Simulation summary

gas-phase reaction Hf(CH3O)3Cp + SiH(OSiH3)3 → HfH(CH3O)2Cp + Si(OCH3)(OSiH3)3, second reactant: a molecular model of a hydride; surface modeled: silica | PW6B95-D3(BJ)//ωB97X-D3(BJ) (remark: not checked against measurements) | enthalpy change of the reaction at 298 K 36.0 kJ/mol
ordered In₀.₇₅Al₀.₂₅As in P4̄3m, #215, Ir_Al, an ordered alloy | r2SCAN+rVV10 with HSE06 band edges (remark: spin-orbit coupling matters here, and is left out; less sure for a partly filled d or f shell; a charge may not be stable) | (−/0) thermodynamic transition level above the valence band edge 0.95 eV | (−/0) thermodynamic transition level below the conduction band edge 0.09 eV
Au in Fm3̄m, #225, decohesion at a (111) layer of nickel atoms substituting for gold, 3.39 Ni per nm² or 1 per 4 primitive cells of the plane, neutral cell, cut between atomic planes 2.38 Å apart | RPBE on rescaled r2SCAN geometries (remark: the same calculation in r2SCAN missed its lab check; may be of another magnetic state) | segregation energy per Ni atom from the bulk to the relaxed fracture surface (negative for an embrittler) 0.46 eV | relative change in relaxed work of separation with respect to the pure crystal 22.5 %
α-GaN, (Sc_Ga + Mn_Ga) complex, charge -1, spin 5/2, about Cs symmetry | r2SCAN on HSE06 geometries | total net spin on gallium atoms 0.13 electrons | total net spin on manganese atoms 4.46 electrons | total net spin on nitrogen atoms 0.39 electrons | total net spin on scandium atoms 0.03 electrons
the gas-phase oxidative addition MoHCp(CO)2 + CH3CH2I → MoH(C2H5)CpI(CO)2 | transition-state theory with Eckart tunneling on r2SCAN-D4//ωB97X-D3(BJ) (remark: the same calculation in ωB97M-V missed its lab check on rates; may be far slower at low pressure; backside and radical paths weren't searched) | log10 of the high-pressure-limit rate constant (cm³ molecule⁻¹ s⁻¹) at 100 °C -17.0 | log10 of the high-pressure-limit rate constant (cm³ molecule⁻¹ s⁻¹) at 200 °C -16.7 | log10 of the high-pressure-limit rate constant (cm³ molecule⁻¹ s⁻¹) at 300 °C -16.5 | log10 of the high-pressure-limit rate constant (cm³ molecule⁻¹ s⁻¹) at 400 °C -16.3
the reaction Ru(dmbd)* → Ru(CH3C(CH)C(CH2)CH3)* + H* on Ru/Si-terminated CsCl-type RuSi(110) precovered with 14.4 Si per nm², 0.97 nm² cell, dmbd: 2,3-dimethylbutadiene | optB88-vdW//rev-vdW-DF2 (remark: the same calculation in rev-vdW-DF2 missed its lab check on clean surfaces' barriers; the barrier may be too high, as the path starts above the reactants' lowest state; the surface itself rearranges; the layer rearranges into a higher form than its reference, and a lower one may exist; the barrier may be too low, as DFT didn't follow the whole path; it binds differently on the clean surface) | transition-state energy relative to that on the clean surface, both referenced to the gas phase -0.39 eV
amorphous In-Zn oxide (In:Zn = 1:2), O atom (bonded to 1 In and 2 Zn; 2.87 Å from the defect) at an O vacancy holding one H (charge -1; as H on metal; the missing O was bonded to 2 In and 2 Zn; nearest metals In at 1.9 Å, Zn at 2.1 Å, Zn at 2.1 Å, In at 2.2 Å and Zn at 3.5 Å) | r²SCAN (remark: not checked against measurements; a learned potential made the glass; it may ionize in a larger cell; metals trap two of the electrons, and in HSE06 such forms are almost never as stable as charge +1; without the cell's charged background, about 0.2 eV higher per unit of positive charge; with the core hole its sign may differ) | O 1s binding energy shift without final-state effects, relative to the O average in the defect-free film -0.31 eV | O 1s binding energy shift in the initial-state approximation, relative to the same atom without the defect -0.01 eV
SiC in P6₃mc, #186, W substituting for Si at the C-core basal-plane 90° Shockley partial, 4H polytype, Burgers vector 1/3⟨1-100⟩, line along ⟨11-20⟩, glide plane (0001), core structure: glide set, with the single-period reconstruction, one defect per 12.3 Å of line | r²SCAN | distance between tungsten and its closest atom in the bulk, charge +1 1.98 Å | Löwdin atomic charge on W in the bulk (q = +1) 1.18 e | local magnetic moment of W in the bulk host, charge state +1 (Hirshfeld partitioning) 0.67 Bohr magnetons